Calculated properties

| Crystal | Case | Method | Remark | Result |
|---|---|---|---|---|
| BF3 adsorbed on fluorinated monoclinic ZrO2(-111), with 18.0 F per nm² | coverage 0.75 per nm², intact | r2SCAN+rVV10 | the surface is metastable, as it has a lower form; a bond of the surface opens | Bader charge on the adsorbate (net, positive for electron loss) 0.01 e; vacuum level shift ΔE$_{vac}$ due to adsorption 0.47 eV |
| BH2 adsorbed on Mo(321) precovered with 6.3 Br per nm² | 1.11 nm² cell | rev-vdW-DF2 | - | Bader charge on the adsorbate (net) -0.72 e; ΔΦ$_{ads}$ 0.14 eV; highest harmonic wavenumber of the adsorbate 1993 cm-1 |
| CHCHCHCHCCH2C adsorbed on Ir(100) | - | rev-vdW-DF2 | - | Bader charge on the adsorbate (net) -0.75 e; work function shift on adsorption at 1 adsorbate per 1.19 nm² -1.08 eV; highest harmonic wavenumber of the adsorbate 3028 cm-1 |
| aniline adsorbed on bare rutile GeO2(110) | coverage 0.93 per nm², intact | r2SCAN+rVV10 | - | Bader charge on the adsorbate (net, positive for electron loss) 0.23 e; vacuum level shift ΔE$_{vac}$ due to adsorption -1.24 eV |
| TaF$_5$ on clean monoclinic HfO$_2$($\bar{1}$11) | coverage 0.76 per nm², intact | r2SCAN+rVV10 | at best metastable, as a reacted form is lower in r2SCAN+rVV10 | Bader charge on the adsorbate (net, positive for electron loss) -0.27 e; vacuum level shift ΔE$_{vac}$ due to adsorption 0.66 eV |
| Ru(PhEt)(chd) adsorbed on Ru(10-15) precovered with 11.8 H per nm² | 1.69 nm² cell, PhEt: ethylbenzene, chd: 1,3-cyclohexadiene | rev-vdW-DF2 | an adsorbate's ring lies on the surface, and has nearly left its metal | Bader charge on the adsorbate (net) -0.50 e; ΔΦ$_{ads}$ -1.44 eV; highest harmonic wavenumber of the adsorbate 3083 cm-1 |
| H2 adsorbed on Rh(211) precovered with 2.2 (EtCp) per nm² | 1.78 nm² cell | rev-vdW-DF2 | it may split as it lands; the search may have missed a lower arrangement of the layer | Bader charge on the adsorbate (net) -0.02 e; ΔΦ$_{ads}$ 0.00 eV; highest harmonic wavenumber of the adsorbate 4190 cm-1 |
| HI adsorbed on Si-terminated tetragonal WSi2(112) precovered with 14.5 O per nm² | 1.24 nm² cell | rev-vdW-DF2 | the surface itself rearranges; the layer has a lower arrangement that the search missed; may include a further rebuilding of the surface | Bader charge on the adsorbate (net) 0.16 e; ΔΦ$_{ads}$ -0.56 eV; highest harmonic wavenumber of the adsorbate 2166 cm-1 |
| AlCl₂F adsorbed on the F-precovered (11.7 nm⁻²), Al/Ir-terminated IrAl(110) surface | 1.02 nm² cell | rev-vdW-DF2 | the surface itself rearranges; an adsorbed state may be short-lived; the layer has a lower arrangement that the search missed; may include a further rebuilding of the surface | Bader charge on the adsorbate (net) -0.11 e; ΔΦ$_{ads}$ -0.57 eV; highest harmonic wavenumber of the adsorbate 568 cm-1 |
| Si$_2$Cl$_6$ on chlorinated r-TiO$_2$(110) with terminal and bridging Cl densities of 2.6 and 2.6 nm⁻² | coverage 0.87 per nm², intact | r2SCAN+rVV10 | some Bader basins are ill defined | Bader charge on the adsorbate (net, positive for electron loss) 0.02 e |
| SiH2Cl adsorbed on Si-terminated tetragonal MoSi2(112) precovered with 1.8 C6H6 per nm² | 1.65 nm² cell | rev-vdW-DF2 | - | Bader charge on the adsorbate (net) -0.19 e; ΔΦ$_{ads}$ 0.20 eV; highest harmonic wavenumber of the adsorbate 2115 cm-1 |
| Ti(CH3)2 adsorbed on Si/Ti-terminated Ti5Si3(0001) | - | rev-vdW-DF2 | the program warned about an electronic state | Bader charge on the adsorbate (net) 0.13 e; work function shift on adsorption at 1 adsorbate per 1.44 nm² -0.43 eV; highest harmonic wavenumber of the adsorbate 2937 cm-1 |
| Si$_3$H$_8$ adsorbed on Ni/Si-terminated NiSi(111) precovered with 1.9 (EtCp) per nm² | 1.54 nm² cell | rev-vdW-DF2 | - | Bader charge on the adsorbate (net) -0.18 e; ΔΦ$_{ads}$ 0.00 eV; highest harmonic wavenumber of the adsorbate 2175 cm-1 |
| acetic acid adsorbed on AlN(10-10), with one NH2 on each top Al and one H on each top N | coverage 1.08 per nm², intact | r2SCAN+rVV10 | at best metastable, as a reacted form is lower in r2SCAN+rVV10 | Bader charge on the adsorbate (net, positive for electron loss) -0.11 e; vacuum level shift ΔE$_{vac}$ due to adsorption 0.61 eV |
| AlCl₃ adsorbed on the CO-precovered (6.6 nm⁻²), Al/Co-terminated CoAl(110) surface | 0.91 nm² cell | rev-vdW-DF2 | the layer rearranges into a higher form than its reference, and a lower one may exist | Bader charge on the adsorbate (net) -0.10 e; ΔΦ$_{ads}$ 0.28 eV; highest harmonic wavenumber of the adsorbate 505 cm-1 |
| ring adsorbate cyclo[CH(SiCl)CHCHCHCH] on ScSi(010) (Sc/Si-terminated, c < a < b) | - | rev-vdW-DF2 | some starts fell apart, so it may be short-lived | Bader charge on the adsorbate (net) -1.06 e; work function shift on adsorption at 1 adsorbate per 1.16 nm² 0.51 eV |
| SiH$_2$I$_2$ adsorbate on the Si-terminated (011) surface of IrSi (axis setting b < a < c) precovered with 5.1 F atoms per nm² | 1.57 nm² cell | rev-vdW-DF2 | it may split as it lands | Bader charge on the adsorbate (net) 0.48 e; ΔΦ$_{ads}$ -1.02 eV; highest harmonic wavenumber of the adsorbate 2240 cm-1 |
| Ni(CH2CHCH2)Cp adsorbed on Si-terminated NiSi2(111) precovered with 7.8 Cl per nm² | 1.15 nm² cell | rev-vdW-DF2 | - | Bader charge on the adsorbate (net) 0.36 e; ΔΦ$_{ads}$ -1.38 eV; highest harmonic wavenumber of the adsorbate 3158 cm-1 |
| CH$_4$* on CH$_3$-precovered Ni-terminated δ-Ni$_2$Si(100) (cell axes ordered b < a < c, 7.6 CH$_3$ per nm²) | 1.05 nm² cell | rev-vdW-DF2 | the search may have missed a lower arrangement of the layer | Bader charge on the adsorbate (net) 0.00 e; ΔΦ$_{ads}$ -0.02 eV; highest harmonic wavenumber of the adsorbate 3059 cm-1 |
| AlH(N(CH$_3$)$_3$) adsorbed on Al-terminated NiAl(100) | - | rev-vdW-DF2 | - | Bader charge on the adsorbate (net) -0.41 e; work function shift on adsorption at 1 adsorbate per 1.0 nm² -1.60 eV; highest harmonic wavenumber of the adsorbate 3039 cm-1 |
| TaBr$_5$ adsorbate on Si-terminated TaSi$_2$(10$\bar{1}$2) bearing 17.7 Ta atoms nm⁻² | 1.53 nm² cell | rev-vdW-DF2 | the surface itself rearranges; an adsorbed state may be short-lived; it may split as it lands; the layer has a lower arrangement that the search missed | Bader charge on the adsorbate (net) -1.57 e; ΔΦ$_{ads}$ 0.66 eV; highest harmonic wavenumber of the adsorbate 200 cm-1 |
| adsorbed SiCH₃ on Pt(111) | - | rev-vdW-DF2 | - | Bader charge on the adsorbate (net) 1.51 e; work function shift on adsorption at 1 adsorbate per 1.29 nm² -0.67 eV; highest harmonic wavenumber of the adsorbate 3035 cm-1 |
| Al(C2H5)3Cl adsorbed on Al/Ru-terminated RuAl(110) | - | rev-vdW-DF2 | a bond is so stretched that an adsorbate may be little more than its pieces; some starts fell apart, so it may be short-lived | Bader charge on the adsorbate (net) -0.40 e; work function shift on adsorption at 1 adsorbate per 1.01 nm² -0.18 eV; highest harmonic wavenumber of the adsorbate 3006 cm-1 |
| CoCp(CO)2 adsorbed on Si-terminated CoSi2(111) precovered with 6.1 I per nm² | 1.49 nm² cell | rev-vdW-DF2 | the search may have missed a lower arrangement of the layer | Bader charge on the adsorbate (net) 0.02 e; ΔΦ$_{ads}$ -0.36 eV; highest harmonic wavenumber of the adsorbate 3166 cm-1 |